{"formula": "O-covered Al(111) under a strain of -4.5%", "xc": "r2SCAN (VASP, free layers: 3, k points: 12, layers: 7)", "adsorption energy of oxygen at a coverage of 1/4 ML [eV]": -4.43, "oxygen adsorption energy for the coverage step from 1/4 to 1/2 ML [eV]": -4.60, "adsorbate-induced work function change at 1/4 ML [eV]": 0.13, "ν⊥(O) at 1/4 ML [cm^-1]": 445}
{"formula": "O adlayer on a monolayer Re film atop Ir on Pt(111) under an imposed strain of +5%", "xc": "PET-MAD (a learned potential)", "adsorption energy of oxygen at a coverage of 1/4 ML [eV]": -5.12, "oxygen adsorption energy for the coverage step from 1/4 to 1/2 ML [eV]": -4.93, "incremental adsorption energy of O from 1/2 to 1 ML coverage [eV]": -4.03, "ν⊥(O) at 1/4 ML [cm^-1]": 484}
{"formula": "O-covered V(110) under a strain of +1%", "xc": "PET-MAD (a learned potential)", "adsorption energy of oxygen at a coverage of 1/4 ML [eV]": -6.43, "oxygen adsorption energy for the coverage step from 1/4 to 1/2 ML [eV]": -5.77, "incremental adsorption energy of O from 1/2 to 1 ML coverage [eV]": -4.84, "ν⊥(O) at 1/4 ML [cm^-1]": 530}
{"formula": "O-covered Ru(0001) under a strain of +9%", "xc": "the mean of r2SCAN and BEEF-vdW", "adsorption energy of oxygen at a coverage of 1/4 ML [eV]": -3.17, "ν⊥(O) at 1/4 ML [cm^-1]": 384, "energy change ΔE for reversing the order of the top two layers beneath an oxygen adlayer [eV/atom]": 0.00}
{"formula": "atomic oxygen on the Os monolayer supported on Nb(110)", "xc": "PET-MAD (a learned potential)", "adsorption energy of oxygen at a coverage of 1/4 ML [eV]": -4.29, "oxygen adsorption energy for the coverage step from 1/4 to 1/2 ML [eV]": -3.30, "incremental adsorption energy of O from 1/2 to 1 ML coverage [eV]": -2.62, "ν⊥(O) at 1/4 ML [cm^-1]": 294}
{"formula": "O-covered Ir(111) under a strain of -1.3%", "xc": "the mean of r2SCAN and BEEF-vdW", "adsorption energy of oxygen at a coverage of 1/4 ML [eV]": -1.51, "oxygen adsorption energy for the coverage step from 1/4 to 1/2 ML [eV]": -1.22, "incremental adsorption energy of O from 1/2 to 1 ML coverage [eV]": -0.108, "adsorbate-induced work function change at 1/4 ML [eV]": 0.29, "ν⊥(O) at 1/4 ML [cm^-1]": 504, "energy change ΔE for reversing the order of the top two layers beneath an oxygen adlayer [eV/atom]": 0.00}
{"formula": "atomic oxygen on the Ru monolayer supported on Re(0001)", "xc": "the mean of r2SCAN and BEEF-vdW", "adsorption energy of oxygen at a coverage of 1/4 ML [eV]": -2.96, "oxygen adsorption energy for the coverage step from 1/4 to 1/2 ML [eV]": -2.24, "incremental adsorption energy of O from 1/2 to 1 ML coverage [eV]": -1.77, "adsorbate-induced work function change at 1/4 ML [eV]": 0.54, "ν⊥(O) at 1/4 ML [cm^-1]": 478, "energy change ΔE for reversing the order of the top two layers beneath an oxygen adlayer [eV/atom]": -0.10}
{"formula": "oxygen on Cu(111) at +1.4% strain", "xc": "PET-MAD (a learned potential)", "adsorption energy of oxygen at a coverage of 1/4 ML [eV]": -2.77, "oxygen adsorption energy for the coverage step from 1/4 to 1/2 ML [eV]": -1.46, "incremental adsorption energy of O from 1/2 to 1 ML coverage [eV]": 0.276, "ν⊥(O) at 1/4 ML [cm^-1]": 459}
{"formula": "oxygen adsorbed on a single atomic layer of rhenium on tantalum (110) subjected to -4.8% strain", "xc": "PET-MAD (a learned potential)", "adsorption energy of oxygen at a coverage of 1/4 ML [eV]": -4.56, "oxygen adsorption energy for the coverage step from 1/4 to 1/2 ML [eV]": -4.16, "incremental adsorption energy of O from 1/2 to 1 ML coverage [eV]": -3.43, "ν⊥(O) at 1/4 ML [cm^-1]": 483}
{"formula": "atomic oxygen on the Al monolayer supported on Ag(111)", "xc": "BEEF-vdW (VASP)", "adsorption energy of oxygen at a coverage of 1/4 ML [eV]": -3.99, "oxygen adsorption energy for the coverage step from 1/4 to 1/2 ML [eV]": -4.86, "adsorbate-induced work function change at 1/4 ML [eV]": 0.13, "ν⊥(O) at 1/4 ML [cm^-1]": 376}
{"formula": "oxygen on a monolayer of Ir on Os on Ru(0001) at -3.5% strain", "xc": "PET-MAD (a learned potential)", "adsorption energy of oxygen at a coverage of 1/4 ML [eV]": -2.23, "oxygen adsorption energy for the coverage step from 1/4 to 1/2 ML [eV]": -1.91, "incremental adsorption energy of O from 1/2 to 1 ML coverage [eV]": -0.479, "ν⊥(O) at 1/4 ML [cm^-1]": 524}
{"formula": "chemisorbed oxygen on Au/Pt(111) capped with one monolayer of Pt (+3.3% strain)", "xc": "PET-MAD (a learned potential)", "adsorption energy of oxygen at a coverage of 1/4 ML [eV]": -2.44, "oxygen adsorption energy for the coverage step from 1/4 to 1/2 ML [eV]": -1.62, "incremental adsorption energy of O from 1/2 to 1 ML coverage [eV]": -0.405, "ν⊥(O) at 1/4 ML [cm^-1]": 389}
{"formula": "O-covered Pt(111) under a strain of +7%", "xc": "r2SCAN (our DFT code, four layers)", "adsorption energy of oxygen at a coverage of 1/4 ML [eV]": -1.78, "oxygen adsorption energy for the coverage step from 1/4 to 1/2 ML [eV]": -1.40, "incremental adsorption energy of O from 1/2 to 1 ML coverage [eV]": -0.41, "adsorbate-induced work function change at 1/4 ML [eV]": 0.14}
{"formula": "oxygen adsorbed on a single atomic layer of molybdenum on platinum (111) subjected to +3% strain", "xc": "BEEF-vdW (VASP)", "adsorption energy of oxygen at a coverage of 1/4 ML [eV]": -4.31, "oxygen adsorption energy for the coverage step from 1/4 to 1/2 ML [eV]": -4.27, "adsorbate-induced work function change at 1/4 ML [eV]": -0.18, "ν⊥(O) at 1/4 ML [cm^-1]": 464}
{"formula": "oxygen adsorbed on Re(0001)", "xc": "HSE06 (VASP, free layers: 2, k points: 12, layers: 4)", "adsorption energy of oxygen at a coverage of 1/4 ML [eV]": -3.64, "oxygen adsorption energy for the coverage step from 1/4 to 1/2 ML [eV]": -3.42, "incremental adsorption energy of O from 1/2 to 1 ML coverage [eV]": -2.93, "adsorbate-induced work function change at 1/4 ML [eV]": 0.077}
{"formula": "oxygen adsorbed on a single atomic layer of ruthenium on iridium (111) subjected to -3.8% strain", "xc": "r2SCAN (VASP, free layers: 2, k points: 12, layers: 4, spin orbit: False)", "adsorption energy of oxygen at a coverage of 1/4 ML [eV]": -2.81, "oxygen adsorption energy for the coverage step from 1/4 to 1/2 ML [eV]": -2.47, "adsorbate-induced work function change at 1/4 ML [eV]": 0.38, "ν⊥(O) at 1/4 ML [cm^-1]": 541}
{"formula": "oxygen adsorbed on a single atomic layer of aluminum on vanadium (110) subjected to -0.5% strain", "xc": "BEEF-vdW (VASP, free layers: 2, k points: 12, layers: 4)", "adsorption energy of oxygen at a coverage of 1/4 ML [eV]": -3.95, "oxygen adsorption energy for the coverage step from 1/4 to 1/2 ML [eV]": -3.87, "incremental adsorption energy of O from 1/2 to 1 ML coverage [eV]": -4.22, "adsorbate-induced work function change at 1/4 ML [eV]": 0.53}
{"formula": "oxygen adsorbed on Ag(111)", "xc": "r2SCAN (VASP, free layers: 2, k points: 12, layers: 4)", "adsorption energy of oxygen at a coverage of 1/4 ML [eV]": -0.454, "adsorbate-induced work function change at 1/4 ML [eV]": 1.2}
{"formula": "atomic oxygen on the Rh monolayer supported on Au(111)", "xc": "r2SCAN (our DFT code)", "adsorption energy of oxygen at a coverage of 1/4 ML [eV]": -3.43, "adsorbate-induced work function change at 1/4 ML [eV]": 0.10}
{"formula": "oxygen adsorbed on Sc(0001)", "xc": "r2SCAN (our DFT code, free layers: 2, layers: 4)", "adsorption energy of oxygen at a coverage of 1/4 ML [eV]": -6.85, "oxygen adsorption energy for the coverage step from 1/4 to 1/2 ML [eV]": -6.77, "incremental adsorption energy of O from 1/2 to 1 ML coverage [eV]": -6.71, "adsorbate-induced work function change at 1/4 ML [eV]": -0.03, "ν⊥(O) at 1/4 ML [cm^-1]": 281}
{"formula": "atomic oxygen on the Mo monolayer supported on Re(0001)", "xc": "BEEF-vdW (VASP)", "adsorption energy of oxygen at a coverage of 1/4 ML [eV]": -3.89, "ν⊥(O) at 1/4 ML [cm^-1]": 490}
{"formula": "chemisorbed oxygen on Ir/Ta(110) capped with one monolayer of Ta (-2% strain)", "xc": "the mean of r2SCAN and BEEF-vdW", "adsorption energy of oxygen at a coverage of 1/4 ML [eV]": -5.24, "oxygen adsorption energy for the coverage step from 1/4 to 1/2 ML [eV]": -4.79, "incremental adsorption energy of O from 1/2 to 1 ML coverage [eV]": -4.00, "adsorbate-induced work function change at 1/4 ML [eV]": -0.25, "ν⊥(O) at 1/4 ML [cm^-1]": 496, "energy change ΔE for reversing the order of the top two layers beneath an oxygen adlayer [eV/atom]": 1.3}
{"formula": "atomic oxygen on the Li monolayer supported on Ru(0001)", "xc": "PET-MAD (a learned potential)", "adsorption energy of oxygen at a coverage of 1/4 ML [eV]": -5.61, "oxygen adsorption energy for the coverage step from 1/4 to 1/2 ML [eV]": -3.10, "incremental adsorption energy of O from 1/2 to 1 ML coverage [eV]": -3.89, "ν⊥(O) at 1/4 ML [cm^-1]": 530}
{"formula": "chemisorbed oxygen on Rh/Ru(0001) capped with one monolayer of Ru (+2% strain)", "xc": "PET-MAD (a learned potential)", "adsorption energy of oxygen at a coverage of 1/4 ML [eV]": -4.09, "oxygen adsorption energy for the coverage step from 1/4 to 1/2 ML [eV]": -3.55, "incremental adsorption energy of O from 1/2 to 1 ML coverage [eV]": -2.76, "ν⊥(O) at 1/4 ML [cm^-1]": 508}